DFT results

## clean m-HfO2(-111), O atom (in C12H10Co2O6; bonded to C, and to Hf of the surface; O-C 1.17 Å, O-surface Hf 2.55 Å; one of 2 alike) of reacted dicobalt hexacarbonyl tert-butylacetylene (rearranged), coverage 0.76 per nm²
r2SCAN on r2SCAN+rVV10 geometries results
remark: other products may be lower
ground-state partial charge on O from Bader analysis: -1.19 e
range of initial-state O 1s core-level shifts among like atoms (max − min): 0.40 eV

## hydroxyl-covered (0001) face of alpha-Al2O3 bearing 15.3 bridged OH groups per square nanometre, surface O atom (bonded to H and 2 Al, and to Ga of the adsorbate; 0.1 Å above the adsorbate-free surface's top heavy atom) beside the adsorbed product of the step O-H* + O-GaMe2* → (O)2GaMe* + CH4 (earlier: GaMe3 binds at O-H and loses Me as CH4), coverage 0.73 per nm²
r2SCAN on r2SCAN+rVV10 geometries results
remark: the product may have lower forms
ground-state partial charge on O from Bader analysis: -1.43 e
Bader charge on O in the core-hole state, including the charge of the hole: -0.89 e